compound	symmetry	functional	remark	alloy formation enthalpy from the Pmm2 parent compounds TiTa₂MoSi₈ and TiV₂MoSi₈ [meV per atom]
MoSi₈TaTiV	Pmm2	GGA-PBEsol	doubtful: it includes the strain energy of another functional's geometry	2.193